Relaxed structures from a DFT study of Pd at the coincidence interface of Cu(111) with N-terminated wurtzite AlN(000-1)

They can include metastable forms and reference structures, such as a clean host or a free molecule. Learned potentials proposed many of the starting structures, and made any amorphous part.

A periodic cell (Al36Cu87N36Pd), relaxed in r2SCAN with the first 31 atoms held:
160
Lattice="8.849 2.1896 0 -6.3207 6.5687 0 0 0 24.7168" pbc="T T T"
N 1.268 1.197 20.802
N 4.221 1.946 20.802
N 7.165 2.668 20.793
N -0.849 3.388 20.788
N 2.096 4.128 20.802
N 5.052 4.867 20.788
N -2.939 5.585 20.788
N -0.002 6.317 20.793
N 2.95 7.044 20.793
Al 0.83 2.898 21.421
Al 3.788 3.657 21.421
Al -4.21 4.382 21.43
Al 6.73 4.368 21.43
Al -1.256 5.09 21.43
Al 1.677 5.837 21.444
Al -3.354 7.285 21.421
Al -0.411 8.023 21.444
Al 2.526 8.738 21.444
Cu -1.247 3.169 23.728
Cu 5.062 5.321 23.728
Cu -2.551 5.35 23.728
Cu -0.003 0.985 23.821
Cu 6.315 3.136 23.768
Cu 0.018 5.347 23.768
Cu 2.548 5.335 23.821
Cu -5.069 5.356 23.768
Cu -1.281 7.52 23.821
Cu 1.264 7.533 23.75
Cu 2.514 0.971 23.884
Cu 3.793 3.137 23.884
Cu 1.278 3.162 23.884
Cu -3.8 4.606 1.119
Cu -1.265 4.621 1.118
Cu 6.331 4.609 1.117
Cu -0.006 2.429 1.171
Cu 2.529 2.423 1.212
Cu 5.073 2.414 1.183
Cu 7.586 2.415 1.162
Cu 1.266 4.63 1.186
Cu 3.803 4.617 1.172
Cu -5.071 6.794 1.185
Cu -2.528 6.792 1.17
Cu 0.009 6.804 1.163
Cu 2.524 6.806 1.164
Cu -1.267 1.691 3.212
Cu 1.258 1.691 3.231
Cu 3.799 1.687 3.229
Cu 6.327 1.687 3.227
Cu -2.529 3.879 3.184
Cu -0.009 3.885 3.213
Cu 2.53 3.89 3.232
Cu 5.063 3.886 3.212
Cu -3.79 6.062 3.213
Cu -1.261 6.064 3.211
Cu 1.266 6.074 3.233
Cu 3.796 6.076 3.219
Cu 2.525 8.259 3.233
Cu 0.002 0.967 5.29
Cu 2.523 0.96 5.274
Cu -1.267 3.157 5.274
Cu 1.261 3.166 5.274
Cu 3.8 3.152 5.273
Cu 6.329 3.154 5.276
Cu -5.056 5.345 5.291
Cu -2.531 5.332 5.271
Cu 0 5.347 5.287
Cu 2.534 5.346 5.293
Cu 5.061 5.34 5.28
Cu -1.261 7.528 5.279
Cu 1.266 7.534 5.296
Cu 0.012 2.432 7.328
Cu 2.505 2.432 7.306
Cu 5.094 2.434 7.318
Cu 7.61 2.417 7.35
Cu -3.804 4.587 7.347
Cu -1.268 4.614 7.34
Cu 3.791 4.583 7.339
Cu 6.338 4.61 7.341
Cu -2.542 6.781 7.303
Cu 1.253 4.626 7.358
Cu -5.053 6.791 7.362
Cu -0.002 6.815 7.353
Cu 2.522 6.791 7.357
Cu -1.203 1.689 9.385
Cu 1.249 1.661 9.43
Pd 3.809 1.722 9.41
Cu -2.523 3.879 9.435
Cu -0.042 3.9 9.427
Cu 2.464 3.906 9.431
Cu 5.12 3.931 9.427
Cu -3.797 5.996 9.427
Cu 3.753 6.016 9.392
Cu -1.264 6.085 9.384
Cu 6.402 1.737 9.454
Cu 1.212 6.085 9.456
Cu 2.56 8.204 9.455
Cu 0.005 0.859 11.44
Cu 1.103 3.106 11.423
Cu 3.837 3.325 11.437
Cu -3.959 4.434 11.407
Cu 6.557 4.552 11.407
Cu -1.327 4.829 11.409
Cu 2.414 5.38 11.442
Cu 2.646 0.809 11.453
Cu -1.133 7.612 11.455
Cu 1.305 7.53 11.561
N 8.806 2.192 13.232
N 1.717 5.848 13.238
N -0.426 7.973 13.25
N 0.844 2.913 13.327
N 3.793 3.63 13.332
N -4.207 4.377 13.307
N 6.724 4.366 13.307
N -1.261 5.08 13.307
N -3.39 7.281 13.347
Al 7.122 2.664 13.841
Al 0.013 6.277 13.841
Al 2.969 7.072 13.841
Al 1.245 1.204 13.882
Al 4.209 1.922 13.883
Al -0.85 3.379 13.864
Al 2.109 4.13 13.879
Al 5.046 4.862 13.865
Al -2.939 5.581 13.869
N 1.251 1.201 15.788
N 4.215 1.93 15.789
N 7.149 2.656 15.76
N -0.846 3.386 15.783
N 2.104 4.13 15.786
N 5.048 4.857 15.784
N -2.945 5.584 15.787
N 0.009 6.305 15.761
N 2.947 7.056 15.76
Al 0.838 2.909 16.377
Al 3.792 3.637 16.377
Al 6.733 4.363 16.366
Al -1.26 5.092 16.367
Al 1.691 5.835 16.373
Al 4.632 6.563 16.367
Al -3.377 7.283 16.375
Al -0.422 8.004 16.373
Al 2.513 8.748 16.375
N 0.842 2.907 18.289
N 3.789 3.638 18.289
N 6.737 4.364 18.279
N -1.26 5.096 18.28
N 1.688 5.831 18.283
N 4.632 6.563 18.28
N -3.373 7.289 18.289
N -0.422 8.012 18.283
N 2.522 8.748 18.284
Al 1.262 1.202 18.885
Al 4.215 1.936 18.884
Al 7.158 2.664 18.883
Al -0.848 3.39 18.873
Al 2.103 4.127 18.885
Al 5.053 4.86 18.874
Al -2.946 5.584 18.873
Al 0.001 6.312 18.882
Al 2.949 7.048 18.883

A periodic cell (Al36Cu87N36Pd), relaxed in r2SCAN with the first 31 atoms held:
160
Lattice="8.849 2.1896 0 -6.3207 6.5687 0 0 0 24.7168" pbc="T T T"
N 1.268 1.197 20.802
N 4.221 1.946 20.802
N 7.165 2.668 20.793
N -0.849 3.388 20.788
N 2.096 4.128 20.802
N 5.052 4.867 20.788
N -2.939 5.585 20.788
N -0.002 6.317 20.793
N 2.95 7.044 20.793
Al 0.83 2.898 21.421
Al 3.788 3.657 21.421
Al -4.21 4.382 21.43
Al 6.73 4.368 21.43
Al -1.256 5.09 21.43
Al 1.677 5.837 21.444
Al -3.354 7.285 21.421
Al -0.411 8.023 21.444
Al 2.526 8.738 21.444
Cu -1.247 3.169 23.728
Cu 5.062 5.321 23.728
Cu -2.551 5.35 23.728
Cu -0.003 0.985 23.821
Cu 6.315 3.136 23.768
Cu 0.018 5.347 23.768
Cu 2.548 5.335 23.821
Cu -5.069 5.356 23.768
Cu -1.281 7.52 23.821
Cu 1.264 7.533 23.75
Cu 2.514 0.971 23.884
Cu 3.793 3.137 23.884
Cu 1.278 3.162 23.884
Cu -3.802 4.606 1.117
Cu -1.266 4.619 1.117
Cu 6.327 4.607 1.117
Cu -0.009 2.426 1.171
Cu 2.527 2.421 1.214
Cu 5.069 2.411 1.185
Cu 7.581 2.413 1.16
Cu 1.265 4.627 1.186
Cu 3.799 4.614 1.172
Cu -5.073 6.793 1.185
Cu -2.53 6.791 1.171
Cu 0.007 6.802 1.161
Cu 2.522 6.806 1.161
Cu -1.276 1.687 3.211
Cu 1.253 1.687 3.236
Cu 3.794 1.684 3.236
Cu 6.319 1.681 3.227
Cu -2.532 3.878 3.179
Cu -0.011 3.88 3.211
Cu 2.525 3.884 3.237
Cu 5.056 3.882 3.212
Cu -3.794 6.062 3.211
Cu -1.263 6.062 3.211
Cu 1.265 6.072 3.228
Cu 3.791 6.074 3.211
Cu 2.518 8.259 3.227
Cu -0.013 0.966 5.29
Cu 2.517 0.956 5.285
Cu 3.792 3.146 5.285
Cu 6.311 3.14 5.275
Cu -1.272 3.152 5.268
Cu 1.259 3.156 5.286
Cu -5.068 5.346 5.275
Cu -2.535 5.335 5.268
Cu 0.004 5.34 5.276
Cu 2.532 5.343 5.289
Cu 5.055 5.34 5.268
Cu -1.271 7.519 5.289
Cu 1.259 7.529 5.289
Cu 0.004 2.431 7.338
Cu 2.521 2.413 7.343
Cu 7.585 2.408 7.345
Cu -3.831 4.606 7.308
Cu -1.253 4.628 7.309
Cu 3.795 4.584 7.338
Cu 6.326 4.574 7.308
Cu -2.557 6.793 7.338
Cu -0.007 6.803 7.346
Cu 2.512 6.788 7.346
Cu 5.053 2.4 7.354
Cu 1.267 4.614 7.355
Cu -5.079 6.795 7.353
Cu -1.189 1.648 9.396
Cu 1.28 1.661 9.428
Cu 3.796 1.714 9.429
Cu 6.358 1.721 9.445
Cu 5.076 3.848 9.42
Pd -2.534 3.874 9.417
Cu 0.004 3.904 9.422
Cu 2.493 3.865 9.429
Cu 3.717 6.009 9.397
Cu -3.832 6.055 9.419
Cu 1.204 6.079 9.445
Cu -1.281 6.151 9.397
Cu 2.533 8.196 9.444
Cu 0.037 0.816 11.437
Cu 2.652 0.846 11.426
Cu 1.107 3.087 11.426
Cu 3.818 3.308 11.427
Cu -3.983 4.449 11.427
Cu 6.552 4.526 11.427
Cu -1.317 4.848 11.428
Cu 2.388 5.368 11.438
Cu -1.17 7.626 11.439
Cu 1.259 7.522 11.554
N 8.813 2.195 13.24
N 1.717 5.85 13.237
N -0.42 7.977 13.238
N 0.846 2.914 13.33
N 3.794 3.631 13.328
N -4.208 4.382 13.318
N 6.725 4.366 13.318
N -1.257 5.084 13.318
N -3.38 7.287 13.329
Al 7.128 2.665 13.844
Al 0.016 6.283 13.844
Al 2.967 7.074 13.844
Al 1.254 1.207 13.88
Al 4.216 1.926 13.88
Al -0.847 3.38 13.868
Al 2.111 4.132 13.879
Al 5.045 4.864 13.868
Al -2.937 5.588 13.868
N 1.257 1.202 15.787
N 4.219 1.932 15.786
N 7.152 2.657 15.762
N -0.844 3.387 15.786
N 2.106 4.132 15.786
N 5.049 4.859 15.786
N -2.944 5.588 15.786
N 0.011 6.309 15.762
N 2.947 7.057 15.762
Al 0.841 2.91 16.377
Al 3.793 3.639 16.377
Al 6.735 4.364 16.366
Al -1.258 5.095 16.367
Al 1.692 5.836 16.375
Al 4.634 6.566 16.367
Al -3.373 7.286 16.377
Al -0.419 8.007 16.375
Al 2.517 8.75 16.375
N 0.844 2.908 18.289
N 3.79 3.639 18.289
N 6.737 4.365 18.28
N -1.259 5.097 18.28
N 1.689 5.832 18.284
N 4.633 6.564 18.279
N -3.371 7.29 18.29
N -0.421 8.014 18.284
N 2.524 8.75 18.284
Al 1.263 1.204 18.885
Al 4.216 1.937 18.885
Al 7.16 2.665 18.883
Al -0.847 3.391 18.873
Al 2.105 4.128 18.885
Al 5.054 4.861 18.873
Al -2.944 5.585 18.873
Al 0.002 6.313 18.883
Al 2.951 7.049 18.883

A periodic cell (Al36Cu87N36Pd), relaxed in r2SCAN with the first 31 atoms held:
160
Lattice="8.849 2.1896 0 -6.3207 6.5687 0 0 0 24.7168" pbc="T T T"
N 1.268 1.197 20.802
N 4.221 1.946 20.802
N 7.165 2.668 20.793
N -0.849 3.388 20.788
N 2.096 4.128 20.802
N 5.052 4.867 20.788
N -2.939 5.585 20.788
N -0.002 6.317 20.793
N 2.95 7.044 20.793
Al 0.83 2.898 21.421
Al 3.788 3.657 21.421
Al -4.21 4.382 21.43
Al 6.73 4.368 21.43
Al -1.256 5.09 21.43
Al 1.677 5.837 21.444
Al -3.354 7.285 21.421
Al -0.411 8.023 21.444
Al 2.526 8.738 21.444
Cu -1.247 3.169 23.728
Cu 5.062 5.321 23.728
Cu -2.551 5.35 23.728
Cu -0.003 0.985 23.821
Cu 6.315 3.136 23.768
Cu 0.018 5.347 23.768
Cu 2.548 5.335 23.821
Cu -5.069 5.356 23.768
Cu -1.281 7.52 23.821
Cu 1.264 7.533 23.75
Cu 2.514 0.971 23.884
Cu 3.793 3.137 23.884
Cu 1.278 3.162 23.884
Cu -3.803 4.604 1.119
Cu -1.267 4.618 1.119
Cu 6.326 4.606 1.12
Cu -0.01 2.425 1.172
Cu 2.527 2.419 1.214
Cu 5.069 2.411 1.186
Cu 7.581 2.412 1.161
Cu 1.264 4.625 1.186
Cu 3.799 4.613 1.172
Cu -5.074 6.791 1.185
Cu -2.53 6.789 1.171
Cu 0.005 6.802 1.163
Cu 2.521 6.803 1.163
Cu -1.277 1.686 3.214
Cu 1.251 1.684 3.233
Cu 3.793 1.68 3.235
Cu 6.319 1.683 3.231
Cu -2.533 3.876 3.184
Cu -0.013 3.877 3.216
Cu 2.525 3.881 3.235
Cu 5.056 3.88 3.217
Cu -3.794 6.059 3.214
Cu -1.264 6.06 3.215
Cu 1.261 6.068 3.229
Cu 3.79 6.07 3.216
Cu 2.518 8.254 3.229
Cu -0.013 0.959 5.289
Cu 2.514 0.955 5.282
Cu -1.275 3.149 5.279
Cu 3.79 3.139 5.285
Cu 6.312 3.145 5.287
Cu 1.258 3.151 5.285
Cu -5.065 5.338 5.278
Cu -2.536 5.332 5.277
Cu -0.004 5.334 5.286
Cu 2.526 5.335 5.289
Cu 5.057 5.336 5.275
Cu -1.27 7.52 5.289
Cu 1.256 7.521 5.288
Cu 0.007 2.408 7.329
Cu 2.52 2.411 7.346
Cu 7.584 2.395 7.341
Cu -3.815 4.588 7.334
Cu -1.291 4.619 7.338
Cu 3.795 4.579 7.328
Cu 6.329 4.597 7.344
Cu -5.071 6.779 7.348
Cu -2.559 6.803 7.331
Cu -0.015 6.794 7.346
Cu 2.515 6.782 7.339
Cu 5.058 2.406 7.359
Cu 1.262 4.609 7.356
Cu -1.222 1.621 9.38
Cu 1.304 1.617 9.427
Cu 3.805 1.723 9.439
Cu 6.356 1.715 9.441
Cu -2.591 3.873 9.428
Cu 2.536 3.863 9.425
Cu 5.104 3.885 9.416
Cu -3.799 6.008 9.411
Cu 3.745 6.005 9.38
Cu 1.224 6.106 9.432
Cu -1.31 6.155 9.387
Cu 2.553 8.191 9.446
Pd -0.048 3.883 9.506
Cu 0.034 0.83 11.432
Cu 2.684 0.773 11.426
Cu -2.279 2.386 11.39
Cu 3.872 3.333 11.427
Cu -4.016 4.461 11.406
Cu -1.472 4.922 11.429
Cu 2.393 5.364 11.427
Cu -1.153 7.627 11.439
Cu 1.251 3.009 11.467
Cu 1.281 7.525 11.552
N 8.813 2.198 13.234
N 1.716 5.851 13.229
N -0.42 7.982 13.237
N 0.856 2.915 13.343
N 3.8 3.632 13.33
N -4.208 4.383 13.311
N 6.729 4.375 13.291
N -1.266 5.09 13.318
N -3.381 7.286 13.338
Al 7.127 2.674 13.833
Al 0.014 6.285 13.837
Al 2.965 7.075 13.84
Al 1.255 1.205 13.885
Al 4.215 1.926 13.88
Al -0.843 3.386 13.853
Al 2.118 4.139 13.883
Al 5.052 4.867 13.86
Al -2.943 5.587 13.879
N 1.257 1.202 15.79
N 4.218 1.933 15.787
N 7.152 2.662 15.755
N -0.843 3.39 15.777
N 2.109 4.136 15.788
N 5.052 4.861 15.78
N -2.946 5.588 15.792
N 0.011 6.311 15.758
N 2.947 7.059 15.76
Al 0.842 2.913 16.373
Al 3.797 3.641 16.376
Al 6.738 4.367 16.363
Al -1.257 5.095 16.364
Al 1.692 5.839 16.375
Al 4.632 6.565 16.367
Al -3.373 7.287 16.38
Al -0.418 8.009 16.371
Al 2.515 8.752 16.373
N 0.844 2.909 18.287
N 3.791 3.64 18.289
N 6.739 4.366 18.277
N -1.258 5.098 18.278
N 1.688 5.833 18.284
N 4.633 6.564 18.28
N -3.37 7.292 18.291
N -0.42 8.015 18.281
N 2.523 8.75 18.283
Al 1.263 1.205 18.884
Al 4.217 1.938 18.885
Al 7.16 2.667 18.882
Al -0.846 3.393 18.873
Al 2.105 4.129 18.884
Al 5.055 4.862 18.873
Al -2.944 5.585 18.872
Al 0.002 6.314 18.882
Al 2.95 7.05 18.883

A periodic cell (Al36Cu87N36Pd), relaxed in r2SCAN with the first 31 atoms held:
160
Lattice="8.849 2.1896 0 -6.3207 6.5687 0 0 0 24.7168" pbc="T T T"
N 1.268 1.197 20.802
N 4.221 1.946 20.802
N 7.165 2.668 20.793
N -0.849 3.388 20.788
N 2.096 4.128 20.802
N 5.052 4.867 20.788
N -2.939 5.585 20.788
N -0.002 6.317 20.793
N 2.95 7.044 20.793
Al 0.83 2.898 21.421
Al 3.788 3.657 21.421
Al -4.21 4.382 21.43
Al 6.73 4.368 21.43
Al -1.256 5.09 21.43
Al 1.677 5.837 21.444
Al -3.354 7.285 21.421
Al -0.411 8.023 21.444
Al 2.526 8.738 21.444
Cu -1.247 3.169 23.728
Cu 5.062 5.321 23.728
Cu -2.551 5.35 23.728
Cu -0.003 0.985 23.821
Cu 6.315 3.136 23.768
Cu 0.018 5.347 23.768
Cu 2.548 5.335 23.821
Cu -5.069 5.356 23.768
Cu -1.281 7.52 23.821
Cu 1.264 7.533 23.75
Cu 2.514 0.971 23.884
Cu 3.793 3.137 23.884
Cu 1.278 3.162 23.884
Cu -3.805 4.606 1.12
Cu -1.271 4.62 1.121
Cu 6.324 4.607 1.12
Cu -0.013 2.427 1.171
Cu 2.524 2.421 1.215
Cu 5.066 2.412 1.187
Cu 7.579 2.414 1.164
Cu 1.261 4.628 1.187
Cu 3.797 4.614 1.175
Cu -5.076 6.792 1.186
Cu -2.534 6.791 1.174
Cu 0.003 6.803 1.164
Cu 2.518 6.804 1.164
Cu -1.282 1.69 3.216
Cu 1.245 1.687 3.233
Cu 3.787 1.685 3.237
Cu 6.315 1.685 3.233
Cu -2.54 3.879 3.187
Cu -0.019 3.881 3.215
Cu 2.519 3.886 3.237
Cu 5.052 3.883 3.22
Cu -3.801 6.061 3.219
Cu -1.27 6.063 3.216
Cu 1.255 6.072 3.233
Cu 3.785 6.074 3.219
Cu 2.514 8.255 3.232
Cu -0.022 0.959 5.287
Cu 2.504 0.958 5.28
Cu 3.783 3.149 5.286
Cu 6.307 3.148 5.29
Cu -1.282 3.155 5.279
Cu 1.25 3.156 5.281
Cu -5.074 5.339 5.295
Cu -2.543 5.335 5.278
Cu -0.012 5.34 5.288
Cu 2.519 5.343 5.294
Cu 5.047 5.34 5.282
Cu -1.279 7.527 5.289
Cu 1.25 7.528 5.297
Cu -0.004 2.416 7.324
Cu 2.513 2.414 7.339
Cu -3.812 4.595 7.346
Cu -1.284 4.617 7.346
Cu 3.777 4.591 7.34
Cu 6.319 4.606 7.346
Cu -2.572 6.805 7.325
Cu -0.039 6.812 7.345
Cu 5.045 2.423 7.358
Cu 7.573 2.406 7.353
Cu 1.244 4.594 7.351
Cu -5.085 6.789 7.353
Cu 2.502 6.787 7.364
Cu -1.221 1.671 9.379
Cu 1.283 1.663 9.425
Cu 3.803 1.722 9.426
Cu -0.075 3.833 9.414
Cu -2.541 3.881 9.435
Cu 2.511 3.852 9.437
Cu 5.085 3.915 9.423
Cu -3.825 6.029 9.413
Cu 3.77 6.028 9.395
Cu -1.373 6.121 9.383
Cu 6.327 1.772 9.461
Pd 1.155 6.053 9.531
Cu 2.542 8.233 9.458
Cu 2.668 0.841 11.414
Cu 0.033 0.897 11.435
Cu 1.125 3.138 11.417
Cu 3.86 3.266 11.421
Cu -3.933 4.473 11.404
Cu 6.556 4.558 11.399
Cu -1.262 4.834 11.393
Cu -1.128 7.566 11.436
Cu 2.549 5.382 11.511
Cu 1.34 7.575 11.621
N 8.809 2.193 13.223
N -0.417 7.976 13.242
N 0.851 2.915 13.319
N 3.798 3.632 13.318
N -4.2 4.381 13.301
N 6.73 4.371 13.3
N -1.25 5.084 13.297
N 1.732 5.849 13.26
N -3.379 7.285 13.322
Al 7.125 2.67 13.841
Al 0.023 6.281 13.841
Al 1.255 1.205 13.869
Al 4.218 1.923 13.872
Al -0.843 3.383 13.858
Al 2.116 4.127 13.885
Al 5.052 4.865 13.859
Al -2.928 5.587 13.857
Al 2.979 7.078 13.853
N 1.258 1.202 15.778
N 4.22 1.932 15.781
N 7.155 2.659 15.758
N -0.841 3.388 15.778
N 2.111 4.129 15.788
N 5.052 4.859 15.779
N -2.939 5.587 15.777
N 0.015 6.308 15.76
N 2.955 7.061 15.765
Al 0.843 2.909 16.374
Al 3.798 3.638 16.376
Al -4.209 4.376 16.366
Al 6.738 4.366 16.363
Al -1.255 5.095 16.364
Al 1.696 5.836 16.372
Al -3.371 7.285 16.37
Al -0.417 8.006 16.37
Al 2.519 8.752 16.375
N 0.845 2.907 18.287
N 3.793 3.639 18.288
N 6.739 4.365 18.277
N -1.257 5.097 18.278
N 1.691 5.832 18.282
N 4.636 6.564 18.278
N -3.37 7.29 18.285
N -0.419 8.014 18.28
N 2.525 8.75 18.283
Al 1.265 1.204 18.886
Al 4.218 1.936 18.884
Al 7.16 2.666 18.882
Al -0.845 3.392 18.873
Al 2.106 4.128 18.884
Al 5.056 4.861 18.874
Al -2.942 5.585 18.873
Al 0.004 6.313 18.881
Al 2.952 7.049 18.882

A periodic cell (Al36Cu87N36Pd), relaxed in r2SCAN with the first 31 atoms held:
160
Lattice="8.849 2.1896 0 -6.3207 6.5687 0 0 0 24.7168" pbc="T T T"
N 1.268 1.197 20.802
N 4.221 1.946 20.802
N 7.165 2.668 20.793
N -0.849 3.388 20.788
N 2.096 4.128 20.802
N 5.052 4.867 20.788
N -2.939 5.585 20.788
N -0.002 6.317 20.793
N 2.95 7.044 20.793
Al 0.83 2.898 21.421
Al 3.788 3.657 21.421
Al -4.21 4.382 21.43
Al 6.73 4.368 21.43
Al -1.256 5.09 21.43
Al 1.677 5.837 21.444
Al -3.354 7.285 21.421
Al -0.411 8.023 21.444
Al 2.526 8.738 21.444
Cu -1.247 3.169 23.728
Cu 5.062 5.321 23.728
Cu -2.551 5.35 23.728
Cu -0.003 0.985 23.821
Cu 6.315 3.136 23.768
Cu 0.018 5.347 23.768
Cu 2.548 5.335 23.821
Cu -5.069 5.356 23.768
Cu -1.281 7.52 23.821
Cu 1.264 7.533 23.75
Cu 2.514 0.971 23.884
Cu 3.793 3.137 23.884
Cu 1.278 3.162 23.884
Cu -3.802 4.606 1.12
Cu -1.268 4.62 1.118
Cu 6.327 4.608 1.118
Cu -0.01 2.427 1.172
Cu 2.527 2.422 1.212
Cu 5.069 2.414 1.186
Cu 7.582 2.414 1.162
Cu 1.264 4.627 1.186
Cu 3.799 4.615 1.172
Cu -5.074 6.793 1.184
Cu -2.531 6.792 1.171
Cu 0.006 6.803 1.162
Cu 2.522 6.805 1.162
Cu -1.278 1.689 3.213
Cu 1.252 1.689 3.232
Cu 3.793 1.686 3.233
Cu 6.32 1.686 3.229
Cu -2.534 3.88 3.185
Cu -0.014 3.881 3.212
Cu 2.525 3.886 3.235
Cu 5.057 3.886 3.217
Cu -3.794 6.062 3.213
Cu -1.265 6.064 3.213
Cu 1.261 6.072 3.228
Cu 3.791 6.075 3.217
Cu 2.521 8.257 3.229
Cu -0.012 0.965 5.282
Cu 2.514 0.962 5.279
Cu 3.792 3.148 5.283
Cu 6.311 3.147 5.286
Cu -1.276 3.153 5.275
Cu 1.256 3.161 5.279
Cu -5.06 5.343 5.285
Cu -2.537 5.337 5.276
Cu -0.005 5.341 5.281
Cu 2.526 5.344 5.288
Cu 5.055 5.343 5.281
Cu -1.271 7.527 5.284
Cu 1.261 7.53 5.289
Cu 0.008 2.426 7.326
Cu 2.512 2.425 7.338
Cu 7.588 2.417 7.342
Cu -3.804 4.591 7.349
Cu -1.279 4.602 7.331
Cu 3.785 4.586 7.334
Cu 6.324 4.596 7.344
Cu -5.076 6.791 7.348
Cu -2.572 6.815 7.317
Cu 0.002 6.815 7.33
Cu 2.524 6.789 7.344
Cu 5.054 2.411 7.358
Cu 1.25 4.618 7.351
Cu -1.199 1.686 9.389
Cu 1.279 1.658 9.426
Cu 3.773 1.779 9.43
Cu 6.375 1.769 9.446
Cu -2.545 3.84 9.44
Cu -0.027 3.875 9.415
Cu 2.476 3.887 9.426
Cu 5.085 3.898 9.419
Cu -3.857 6.013 9.417
Cu 3.751 6.011 9.391
Pd -1.31 6.135 9.445
Cu 1.242 6.087 9.429
Cu 2.535 8.207 9.438
Cu 0.032 0.828 11.432
Cu 2.67 0.834 11.412
Cu 1.099 3.095 11.424
Cu 3.82 3.351 11.426
Cu -3.951 4.431 11.402
Cu 6.514 4.485 11.408
Cu 2.399 5.388 11.435
Cu -1.302 4.702 11.454
Cu 1.267 7.529 11.543
Cu -1.154 7.731 11.458
N 8.814 2.196 13.235
N 1.716 5.852 13.231
N 0.847 2.913 13.329
N 3.794 3.633 13.333
N -4.204 4.379 13.302
N 6.725 4.366 13.31
N -1.256 5.071 13.324
N -3.377 7.285 13.321
N -0.421 7.982 13.253
Al 7.131 2.667 13.847
Al 0.013 6.28 13.837
Al 2.971 7.074 13.835
Al 1.258 1.204 13.874
Al 4.211 1.927 13.885
Al -0.846 3.372 13.877
Al 2.11 4.134 13.877
Al 5.048 4.865 13.867
Al -2.936 5.585 13.861
N 1.259 1.202 15.783
N 4.217 1.932 15.789
N 7.154 2.658 15.764
N -0.843 3.382 15.791
N 2.106 4.133 15.785
N 5.051 4.859 15.785
N -2.944 5.587 15.782
N 0.011 6.308 15.758
N 2.949 7.057 15.756
Al 0.843 2.908 16.377
Al 3.793 3.64 16.376
Al 6.734 4.362 16.37
Al -1.258 5.093 16.363
Al 1.692 5.837 16.372
Al 4.635 6.566 16.365
Al -3.373 7.284 16.377
Al -0.419 8.006 16.373
Al 2.519 8.749 16.373
N 0.845 2.907 18.29
N 3.79 3.639 18.289
N 6.737 4.364 18.282
N -1.259 5.097 18.278
N 1.689 5.832 18.282
N 4.634 6.564 18.278
N -3.37 7.29 18.289
N -0.421 8.013 18.282
N 2.524 8.749 18.282
Al 1.264 1.203 18.886
Al 4.217 1.937 18.884
Al 7.16 2.664 18.882
Al -0.846 3.391 18.872
Al 2.105 4.128 18.885
Al 5.054 4.861 18.873
Al -2.944 5.584 18.873
Al 0.002 6.312 18.882
Al 2.951 7.048 18.882
